Simulation summary

CoPdGe2 (P21), (001) biaxial strain, ε = -3%
functional: r2SCAN
near-Fermi-level density of states (DOS, window half-width ≈ 0.2 eV): 0.468 states/eV per atom

alpha-Ti (P63/mmc), -1.6% biaxial strain in the (0001) plane
functional: r2SCAN
near-Fermi-level density of states (DOS, window half-width ≈ 0.2 eV): 0.888 states/eV per atom
average electron speed at the Fermi level: 3.119 10⁵ m/s
strain energy: 6.444 meV atom⁻¹
mean in-plane normal stress in the tension-positive convention: -3.718 GPa

RuCoNiSi6 (I4mm), P = 6 GPa
functional: r2SCAN
near-Fermi-level density of states (DOS, window half-width ≈ 0.2 eV): 0.306 states/eV per atom

KVTe2 (R3m)
functional: PBE
near-Fermi-level density of states (DOS, window half-width ≈ 0.2 eV): 0.959 states/eV per atom
average electron speed at the Fermi level: 1.205 10⁵ m/s
spin polarization near the Fermi level: 97.16 %
largest on-site spin moment: 2.052 Bohr magnetons

TiWRu2 (P4/mmm)
functional: revPBE
near-Fermi-level density of states (DOS, window half-width ≈ 0.2 eV): 0.683 states/eV per atom
average electron speed at the Fermi level: 4.766 10⁵ m/s

Ge5Si3C2 (R3m)
functional: GFN1-xTB (tight binding)
near-Fermi-level density of states (DOS, window half-width ≈ 0.2 eV): 0.133 states/eV per atom

Ca2SnPBr3 (P4/mmm), under uniaxial strain of +1.5% in the [100] direction
functional: AM05
near-Fermi-level density of states (DOS, window half-width ≈ 0.2 eV): 0.125 states/eV per atom

NiSn8Sb (C222)
functional: PBE
remark: doubtful
near-Fermi-level density of states (DOS, window half-width ≈ 0.2 eV): 0.547 states/eV per atom

MoAlB MAB phase (Cmcm), at 5 GPa
functional: PBEsol
near-Fermi-level density of states (DOS, window half-width ≈ 0.2 eV): 0.233 states/eV per atom

B2 CoAl
functional: LDA+SOC
near-Fermi-level density of states (DOS, window half-width ≈ 0.2 eV): 0.410 states/eV per atom
average electron speed at the Fermi level: 2.976 10⁵ m/s

NiCuAl (I4mm)
functional: r2SCAN
near-Fermi-level density of states (DOS, window half-width ≈ 0.2 eV): 0.424 states/eV per atom
average electron speed at the Fermi level: 6.915 10⁵ m/s

CrMnSe2 (P-3m1), at 5 GPa
functional: PBE
remark: not the ground state
near-Fermi-level density of states (DOS, window half-width ≈ 0.2 eV): 0.485 states/eV per atom
spin polarization near the Fermi level: -25.46 %
largest on-site spin moment: 3.746 Bohr magnetons

CuZn2CdO4 (Pm)
functional: PBE
remark: doubtful: the cell isn't fully relaxed
near-Fermi-level density of states (DOS, window half-width ≈ 0.2 eV): 0.672 states/eV per atom
largest on-site spin moment: 0.001 Bohr magnetons

L12 NbZn3 (Pm-3m)
functional: PBE+SOC
near-Fermi-level density of states (DOS, window half-width ≈ 0.2 eV): 0.359 states/eV per atom
average electron speed at the Fermi level: 5.340 10⁵ m/s

CaAgGe (P-62m), (0001)-plane biaxial strain: +1.5%, cell clamped out of plane
functional: PBEsol
near-Fermi-level density of states (DOS, window half-width ≈ 0.2 eV): 0.546 states/eV per atom
strain energy: 3.858 meV atom⁻¹
mean in-plane normal stress in the tension-positive convention: 2.093 GPa

SrCuZnGe2 (I-4m2), (001) biaxial strain, ε = -0.75%
functional: PBEsol
near-Fermi-level density of states (DOS, window half-width ≈ 0.2 eV): 0.224 states/eV per atom
strain energy: 1.424 meV atom⁻¹

HfNbC2 (R-3m)
functional: PBEsol
near-Fermi-level density of states (DOS, window half-width ≈ 0.2 eV): 0.316 states/eV per atom
average electron speed at the Fermi level: 6.405 10⁵ m/s

VWO5 (I4mm)
functional: rSCAN
near-Fermi-level density of states (DOS, window half-width ≈ 0.2 eV): 0.319 states/eV per atom

GaBNAs (P3m1)
functional: LDA
near-Fermi-level density of states (DOS, window half-width ≈ 0.2 eV): 0.201 states/eV per atom

AuCd (P-6m2)
functional: PBEsol
near-Fermi-level density of states (DOS, window half-width ≈ 0.2 eV): 0.316 states/eV per atom

HfZr2Ti2N5 (Immm), +1% biaxial strain in the (001) plane
functional: PBEsol
near-Fermi-level density of states (DOS, window half-width ≈ 0.2 eV): 0.389 states/eV per atom
strain energy: 3.687 meV atom⁻¹
mean in-plane normal stress in the tension-positive convention: 5.319 GPa

Ni2AuPb (Fm-3m)
functional: SCAN
near-Fermi-level density of states (DOS, window half-width ≈ 0.2 eV): 0.573 states/eV per atom
average electron speed at the Fermi level: 6.267 10⁵ m/s

Fe2SSe (P4mm)
functional: r2SCAN
remark: doubtful
near-Fermi-level density of states (DOS, window half-width ≈ 0.2 eV): 0.568 states/eV per atom
average electron speed at the Fermi level: 2.929 10⁵ m/s

Sr2ZrIrO6 (P4/mmm)
functional: LDA
remark: doubtful
near-Fermi-level density of states (DOS, window half-width ≈ 0.2 eV): 0.463 states/eV per atom
largest on-site spin moment: 0.262 Bohr magnetons

Pb2ZrNbO6 (P4/mmm)
functional: PBEsol
near-Fermi-level density of states (DOS, window half-width ≈ 0.2 eV): 0.325 states/eV per atom

NiCu (C2/m), under uniaxial strain of +2.4% in the [010] direction
functional: LDA
remark: doubtful
near-Fermi-level density of states (DOS, window half-width ≈ 0.2 eV): 1.036 states/eV per atom

RhCo3 (P-6m2)
functional: PBE
near-Fermi-level density of states (DOS, window half-width ≈ 0.2 eV): 1.045 states/eV per atom
average electron speed at the Fermi level: 3.199 10⁵ m/s
spin polarization near the Fermi level: -43.35 %
largest on-site spin moment: 1.775 Bohr magnetons

CaF2-type CoSi2
functional: LAK
near-Fermi-level density of states (DOS, window half-width ≈ 0.2 eV): 0.326 states/eV per atom
average electron speed at the Fermi level: 7.755 10⁵ m/s

HfSi (Cmmm), with the lattice vectors of TiSi
functional: PBEsol
near-Fermi-level density of states (DOS, window half-width ≈ 0.2 eV): 0.312 states/eV per atom

TaNbC2 (R-3m), (0001) biaxial strain, ε = +2.25%
functional: PBE
near-Fermi-level density of states (DOS, window half-width ≈ 0.2 eV): 0.334 states/eV per atom
average electron speed at the Fermi level: 7.382 10⁵ m/s

γ-TiH (P42/mmc)
functional: PBE+rVV10L
near-Fermi-level density of states (DOS, window half-width ≈ 0.2 eV): 0.567 states/eV per atom

WCrP2Cl2 (P-6m2)
functional: r2SCAN
near-Fermi-level density of states (DOS, window half-width ≈ 0.2 eV): 0.800 states/eV per atom